Simulation summary

SnSiGe<sub>2</sub> in Cm, #8 was studied in PET-OMAD-S (machine-learned potential), where its average volume per atom equals 24.6 Å³/atom.
Within PBE, Ta<sub>2</sub>NbWO<sub>8</sub> in C2/m, #12 (biaxially strained by -1.2% in the (001) plane) is found to have a longest Nb–X distance (X = first-shell neighbor) of 2.098 angstrom and a relative change in the (001) interplanar spacing of 1.419 %.